formula; symmetry; system; theory; remark; result
Pb(OH)I; Pnma; -; HSE06 hybrid DFT; -; computed direct band gap 3.77 eV
MoZnO2 (100); No. 12; -; r2SCAN meta-GGA; -; γ_surf 0.9 J m-2
AlCd2AgS4; No. 121; -; r2SCANh; -; net spin moment 0.0 μB/atom
beta-lithium phosphate; -; -; G₀W₀@r2SCAN; -; G0W0 electron lifetime at 15 eV above the CBM 11.01 fs
ScBi3S6; No. 148; -; strained cells' stresses (r2SCAN+rVV10); -; longitudinal elastic modulus (AMSET input) 77 GPa
RbEr2CuS4; Cmcm; -; r2SCAN meta-GGA; -; "crystallographic density Dx 5.56 g/cm^3; formation energy with respect to competing phases -20 meV/atom"
lithium yttrium tungstate; No. 13; -; HSE06 hybrid DFT; -; computed band gap 5.1 eV
Ti3La4O12 (11-26); No. 148; -; r2SCAN+rVV10; -; γ_surf 1.4 J m-2
Pd4YAs2 (110); No. 136; -; r2SCAN meta-GGA; -; electron work function 4.8 eV
Ag2Ca4O7; No. 14; -; strained cells' stresses (r2SCAN+U); -; longitudinal elastic modulus (AMSET input) 154 GPa
cesium tetrafluoroaluminate (11-21); No. 189; -; r2SCAN+rVV10; -; γ_surf 0.5 J m-2
SnRb; No. 142; -; HSE06 hybrid DFT; -; computed direct band gap 1.32 eV
MnCo; Pm-3m; -; DFT (PBEsol); -; "average current spin polarisation with electron–phonon scattering alone 1 %; highest spin polarisation of the phonon-limited conductivity along any direction 1 %; abs(mean current spin polarization), e–ph scattering only 1 %; minimum eigenvalue of the electron-phonon resistivity tensor ρe-ph at 300 K 7.52 μΩ cm"
R-phase bismuth ferrite; -; gap: G0W0, wavelength: 193, thickness: 500; G₀W₀@r2SCAN; by VASP; computed G₀W₀ quasiparticle gap to which the spectrum is aligned 2.85 eV
Cu2GeSeS2; No. 9; -; r2SCAN meta-GGA; -; E_form -0.4 eV per atom
TiSCl; No. 59; -; r2SCAN+rVV10; -; E_form -1.8 eV per atom
Nb2Ti2BaO6; No. 139; -; HSE06 hybrid DFT; -; net spin moment 0.0 μB/atom
silicon monoselenide; No. 62; -; r2SCAN with independent particles and HSE06's gap, where absorption reaches 1 per μm; by direct transitions alone, 1.07 eV above the indirect gap; threshold energy hν for an absorption coefficient of 1 per micron 1.54 eV
Ti2K6O7; No. 14; -; HSE06 hybrid DFT; -; computed band gap 5.0 eV
Zn5V4 (301); No. 139; -; r2SCAN meta-GGA; -; γ_surf 1.8 J m-2
Cu2CdSiSe4; I-42m; -; r2SCAN meta-GGA; -; "crystallographic density Dx 5.41 g/cm^3; formation energy with respect to competing phases -3 meV/atom; cohesion energy 3.43 eV per atom"
InZn2AgS4; No. 82; -; HSE06 hybrid DFT; -; E_form -0.8 eV per atom
RuAs4; No. 12; -; r2SCAN meta-GGA; -; E_form -0.2 eV per atom
TcTa; No. 221; -; r2SCAN meta-GGA; -; computed band gap 0.0 eV